DFT results

wurtzite zinc monoxide, Pb substituting for Zn (Pb_{Zn}), net spin 0 μB at charge +2 and 1 μB at charge +1 / HSE06 hybrid DFT (remark: such energies were too low in their lab check) / vertical emission energy if radiative (electron capture at charge +2) 0.62 eV / vertical photoionization energy (electron release from charge +1) 2.34 eV / vertical emission energy if radiative (hole capture at charge +1) 0.20 eV / vertical photoionization energy (hole release from charge +2) 1.93 eV
amorphous phase of In-Ga-Zn-O with 5:1:6 cation stoichiometry, O atom (bonded to 1 In, 1 Ga and 1 Zn; 2.78 Å from the defect) at an O vacancy holding one H (charge -1; as H on metal; the missing O was bonded to 1 In, 1 Ga and 2 Zn; nearest metals Ga at 1.5 Å, Zn at 1.9 Å, In at 2.0 Å, Zn at 2.7 Å and Zn at 2.8 Å) / r2SCAN meta-GGA (remark: such values missed their lab check; a learned potential made the glass; it may ionize in a larger cell; metals trap two of the electrons, and in HSE06 such forms are almost never as stable as charge +1) / quadrupole coupling C_Q of ¹⁷O 3.92 MHz / field-gradient asymmetry η 0.58
rutile SnO2 (space group P42/mnm), interstitial N, in the lowest form on its migration path / r2SCAN meta-GGA (remark: a rival form or path lies close; the supercell may bias an open shell's anisotropy; not checked against measurements) / lowest principal value of the elastic dipole (positive if it expands the crystal) (charge +1, Fermi level at the valence band top) -2.2 eV / middle principal value of the elastic dipole (positive if it expands the crystal) (charge +1, Fermi level at the valence band top) 14.9 eV / highest principal value of the elastic dipole (positive if it expands the crystal) (charge +1, Fermi level at the valence band top) 23.9 eV
RuAl (ruthenium monoaluminide) (space group Pm-3m), Cr diffusion via vacancies, on Al's site, paired with a vacancy of Al, rich limits set by the pure elements or spontaneous vacancies, ignoring other compounds / optB86b-vdW on r2SCAN geometries (remark: the same calculation in r2SCAN missed its lab check; the vacancy wasn't relaxed in its final electronic state; diffusion in real samples may be far faster) / activation energy of diffusion with equilibrium vacancies (Ru-rich) 5.80 eV / activation energy of diffusion with equilibrium vacancies (Al-rich) 7.05 eV
A-lanthanum sesquioxide, Ge substituting for La (Ge_{La}), net spin 0 μB at charge +1 and 1 μB at charge 0 / HISS (remark: one charge is never the lowest (negative U); the host also self-traps holes; such values missed their lab check) / emission width at 0 K (hole capture at charge 0) 0.64 eV
α-cristobalite SiO2(101) with 4.9 single silanols per nm², band of the O-H stretch of weakly hydrogen-bonded OH bonded to Si (one mode per cell) at the reacting site after the step O-H* + Mo(NMe2)4 → O-Mo(NMe2)3* + HNMe2, 1.6 nm² cell / DFT (PBEsol) (remark: not checked against measurements; the product may have lower forms; rough, from few k-points) / infrared intensity (per cell, summed over both in-plane directions) 480 km/mol
water attack on cluster-modeled SiGe (GeH2(SiH3)-SiH3) with Ge-Si bond rupture in aqueous solution, 6 further explicit waters, in pure water, direct path with no adduct / ωB97M-V/C-PCM//B3LYP-D4 (remark: this method missed its lab check; no saddle was found, so a constrained structure stands in for it) / Gibbs energy of the first transition state relative to the separated reactants (Ge-O forms, Ge-Si breaks and 2 H transfers, 25 °C) 204.5 kJ/mol
vitreous Al3O3N, reaction Al-O + HBr → Al-Br + H-O of one molecule with one Al-O bond, mean over 2 typical bonds / r2SCAN+rVV10 (remark: barely checked against measurements; a learned potential made the glass; probably about 0.2 eV too low, to judge by coupled cluster on molecules; the search is unsure in glasses with a metal; many such bonds gave no path; the molecule may have easier ways to react; at some sites the attacked bond doesn't fully break) / transition-state energy (relative to the free gas and the empty glass) 4.51 eV
the reaction Rh(MeCp)(chd)* → Rh(cyclo[C(CH2)CHCHCHCH])(chd)* + H* on Rh(111), chd: 1,3-cyclohexadiene / harmonic transition-state theory on RPBE//rev-vdW-DF2 (remark: an adsorbate's ring lies on the surface, and has nearly left its metal) / log10 of the backward rate constant in s⁻¹ (300 °C, per site at unit coverages) 0.9
sphalerite zinc telluride, Sb substituting for Zn (Sb_{Zn}), net spin 0 μB at charge +1 and 1 μB at charge 0 / HISS / mass-weighted displacement ΔQ between the charge states (+1/0) 10.29 amu^½ Å / largest displacement of an atom between the charge states (+1/0) 0.78 Å
isolated Mo_ad on Pt(111) with a 1/4 ML Cl adlayer / DFT (PBEsol) (remark: the same calculation in r2SCAN+rVV10 missed its lab check on metal adatoms; it has partly or wholly broken a bond of the surface; the clean slab's structure differs between functionals; the added element's arrangement is assumed) / adsorption energy from the free atom (negative if bound) -8.179 eV
β-Si3N4(0001) surface terminated with 6.0 NH2 and 6.0 NH per nm², band of the symmetric N-H stretch of NH2 bonded to Hf (the higher in wavenumber of 2 such; one mode per cell) at the reacting site before the step N-HfCl(NH2)2* + NH3 → N-Hf(NH2)3* + HCl (earlier: HfCl4 binds at N-H and loses Cl as HCl, then NH3 replaces the grafted group's Cl with NH2, releasing HCl (twice)), 1.5 nm² cell / r2SCAN+rVV10 (remark: not checked against measurements) / infrared intensity (per cell, field normal to the surface) 1.5 km/mol
oxygen vacancy with added NH near the interface of orthorhombic Hf0.5Zr0.5O2(100) on amorphous SiO2, 0.3 Å into the orthorhombic Hf0.5Zr0.5O2 from interface 1 / HSE06 hybrid DFT (remark: one site in one model; the passivant doesn't stay bonded at the defect; the defect moves or rebonds away from this site; its depth differs with its charge) / net spin moment (charge state +4) 2 μB / largest Hirshfeld spin of one atom, on N (charge state +4) 1.07 μB
Ni at the Σ13 (510)[001] symmetric tilt grain boundary in bcc Mo, one solute atom per 0.76 nm² / r2SCAN meta-GGA (remark: only its sign was checked against measurements) / Rice-Wang change in the work of separation per solute atom (negative if embrittling) (solute at its most stable site on either fracture surface) -0.15 eV / change in the work of separation per area (solute at its most stable site on either fracture surface) -0.03 J/m²
chlorine-doped cubic SrTiO3 (space group Pm-3m), 1.23% O-site substitution, 6.2×10²⁰ cm⁻³, periodic array of neutral dopants, at the undoped r2SCAN lattice, no spin-orbit coupling / LAK on r2SCAN geometries (remark: not checked against measurements; forms that distort the whole host were lower) / Fermi level above the conduction band edge (undoped host with as many electrons in jellium) 0.109 eV
the gas-phase protolysis Pt(CH3)2CpF + HF → Pt(CH3)CpF2 + CH4 / transition-state theory with Eckart tunneling on r2SCAN-D4//ωB97X-D3(BJ) (remark: the same calculation in ωB97M-V missed its lab check on rates; part of the path wasn't followed, so the barrier may be higher) / log10 of the rate constant in cm³ molecule⁻¹ s⁻¹ (100 °C, high-pressure limit) -30.3 / log10 of the rate constant in cm³ molecule⁻¹ s⁻¹ (200 °C, high-pressure limit) -26.6 / log10 of the rate constant in cm³ molecule⁻¹ s⁻¹ (300 °C, high-pressure limit) -24.2 / log10 of the rate constant in cm³ molecule⁻¹ s⁻¹ (400 °C, high-pressure limit) -22.4
hydrogenated amorphous silicon (a-Si:H) containing 10% hydrogen (H12Si108 supercell), one Xe atom, at one cell's lowest site, centred 2.82 Å from the nearest atom of the undisturbed glass, closest contact Xe to Si 3.05 Å / PBE0-D3(BJ) on r2SCAN+rVV10 geometries (remark: not checked against measurements; a learned potential made the glass) / solution energy (from the free gas, negative if bound) 1.01 eV
reaction Ru(CH2CHCHCH2)(PhEt)* → Ru(CH2CHCHCH2)* + PhEt* on Ru(10-15) precovered with 5.9 CO per nm², 1.69 nm² cell, PhEt: ethylbenzene / r2SCAN+rVV10//rev-vdW-DF2 (remark: the same calculation in rev-vdW-DF2 missed its lab check on clean surfaces' barriers; the clean surface's value is doubtful; the saddle is mainly another motion than the bond's breaking; the top lies below the separated reactants or products) / energy of the transition state less that on the clean surface, both relative to the gas 0.39 eV
insertion reaction SiH2I2 + SiHCl → SiH2ClSiHI2 in the gas phase / PW6B95-D3(BJ)//ωB97X-D3(BJ) (remark: the same calculation in ωB97M-V missed its lab check on activation energies) / activation enthalpy at 298 K (from separated reactants, singlet path) -19.0 kJ/mol
HfZrO4 (space group Pc), Mg on Hf's site next to Y on Hf's site, polar orthorhombic phase, Hf and Zr in alternate (001) planes, charge -1 / r2SCAN meta-GGA / Bader charge of O (one atom 1.6 Å from the defect's centre) -0.75 e / Bader charge of O (one atom 2.0 Å from the defect's centre) -1.34 e / Bader charge of O (one atom 2.3 Å from the defect's centre) -1.35 e / Bader charge of O (one atom 2.5 Å from the defect's centre) -1.37 e / Bader charge of O (one atom 2.6 Å from the defect's centre) -1.33 e / Bader charge of O (one atom 2.7 Å from the defect's centre) -1.33 e
GaSb (space group F-43m) doped with 5.5×10²⁰ cm⁻³ Te occupying 3.12% of the Sb sublattice, periodic array of neutral dopants, at the undoped r2SCAN+rVV10 lattice, no spin-orbit coupling / TASK on r2SCAN geometries (remark: not checked against measurements) / dopant scattering potential for electrons (rms matrix element times cell volume, between states 0.89 Å⁻¹ apart and 0.14 eV from the band edge) 63 eV Å³
a-In-Ga-O (cation ratio In:Ga = 1:1), O atom (bonded to 1 In and 2 Ga; 1.96 Å from the defect) at interstitial H (charge +1; as a hydroxyl; nearest metals In at 2.5 Å, In at 2.6 Å, In at 2.7 Å, Ga at 2.8 Å and Ga at 2.8 Å) / r2SCAN meta-GGA (remark: not checked against measurements; a learned potential made the glass; includes a lasting rearrangement of the glass; without the cell's charged background, about 0.2 eV higher per unit of positive charge; with the core hole its sign may differ) / initial-state O 1s binding-energy shift (relative to its element's mean in the defect-free film) 0.43 eV / initial-state O 1s binding-energy shift (relative to the same atom without the defect) 0.08 eV
gaseous Nb(C9H18N)4 (C9H18N has SMILES CC(C)(C)C(=[N-])C(C)(C)C), from the crystal with space group Pnna, 4 formula units per primitive cell / rev-vdW-DF2 / dipole moment 0.00 D / mean Nb-N bond length 1.943 Å
Al(C2H5)3 + Ti(CH3)Cl3 reaction Al(C2H5)3(g) + 12 Ti(CH3)Cl3(g) → Ti3Al(s) + 9 TiCl4(g) + 9 C2H2(g) + 33/2 H2(g) / r2SCAN+rVV10//rev-vdW-DF2 (remark: this method missed its lab check, putting depositions too far uphill) / electronic reaction energy 30.52 eV / reaction free energy with each gas at 1 bar (200 °C) 15.52 eV / reaction free energy with each gas at 1 bar (300 °C) 13.07 eV / reaction free energy with each gas at 1 bar (400 °C) 10.58 eV
GaN(10-10) (clean surface), C atom (bonded to O and Mo; one of 5 alike) of intact adsorbed Mo(CO)6, coverage 1.01 per nm² / r2SCAN ΔSCF on r2SCAN+rVV10 geometries (remark: its lab check passed, but had no case like this; less sure, as electrons probably drifted into a level that the hole pulls down) / core-level C 1s binding energy (from the vacuum level of the adsorbate-free surface, calibrated to one measured line) 292.00 eV
Si(100)-2×1 with the dangling bond of every dimer atom saturated by one H, etch step (*Si)2(*SiH)SiH + F2(g) → (*Si)(*SiH)SiHF + *SiF (F2 breaking the Si-Si back bond; doped with As; As in place of a subsurface Si, two bonds from the site), 1.18 nm² cell / r2SCAN+rVV10 (remark: a state is metallic, and so sensitive to the k-mesh; for very heavy doping, and the dopant's effect is uncertain by about 0.1 eV) / zero-point correction to the reaction energy (from the separated reactants to the product) 0.08 eV
the reactant complex of the gas-phase protolysis MoClF3 + HF → MoF4 + HCl, triplet / ωB97M-V//ωB97X-D3(BJ) (remark: not checked against measurements) / enthalpy at 298 K relative to the separated reactants -36.2 kJ/mol
Ir at an Ta site in a-TaN, mean over sites / PBEsol on r2SCAN geometries (remark: not checked against measurements; a learned potential made the glass; only 1 site gave a value; sites were chosen for an easy hop of the host's atom) / binding energy to a neighbouring Ta vacancy (positive if they attract) -0.34 eV / activation energy of the vacancy hop relative to Ta's own (barrier difference less binding) -0.76 eV
vapor-phase conversion of WF6 and GeH3 into WF5 and GeH3F by an abstraction mechanism / r2SCAN-D4//ωB97X-D3(BJ) (remark: the same calculation in ωB97M-V missed its lab check on transition metals' reaction enthalpies; strong spin-orbit coupling is left out) / reaction enthalpy at 298 K 14.5 kJ/mol
SiO2 on (11-20) 4H-SiC, Si vacancy (charge -3; spin moment 1 μB; 5.3 Å into the 4H-SiC from the interface; nearest its centre are C at 2.0 Å, C at 2.0 Å and C at 2.1 Å) in a stack / PBEsol on HSE06 geometries (remark: atoms' shifts narrowly missed their lab check; one small model of the interface) / initial-state C 1s binding-energy shift caused by the defect (one atom 2.0 Å from the defect's centre, the lower in value of 2 sorts there) -2.58 eV / initial-state C 1s binding-energy shift caused by the defect (one atom 2.0 Å from the defect's centre, the higher in value of 2 sorts there) -2.46 eV / initial-state C 1s binding-energy shift caused by the defect (one atom 2.1 Å from the defect's centre, the lower in value of 2 sorts there) -2.65 eV / initial-state C 1s binding-energy shift caused by the defect (one atom 2.1 Å from the defect's centre, the higher in value of 2 sorts there) -1.21 eV / initial-state Si 2p binding-energy shift caused by the defect (mean over 7 atoms 3.0 Å from the defect's centre) -1.43 eV / initial-state Si 2p binding-energy shift caused by the defect (one atom 3.1 Å from the defect's centre, the 3rd highest in value of 3 sorts there) -1.65 eV
Ta4N3 (space group I4/mmm), F at an interstitial site (F_{i}), most stable site, F taken from HF with release of H2 / RPBE on rescaled r2SCAN geometries (remark: not checked against measurements) / solution energy (without zero-point energy) 3.22 eV / solution energy (with zero-point energy from r2SCAN) 3.17 eV
reaction Cu(hfac)(cod)* → Cu(CF3C(O)CC(CF3)O)(cod)* + H* on Al-terminated θ-CuAl2(001) precovered with 15.9 Al per nm², 1.83 nm² cell, cod: 1,5-cyclooctadiene, hfac: hexafluoroacetylacetonate / rev-vdW-DF2 (remark: this method missed its lab check on clean surfaces' barriers; the surface itself rearranges) / activation barrier from the adsorbed reactant 2.41 eV / energy of the transition state relative to the gas-phase reactant -0.50 eV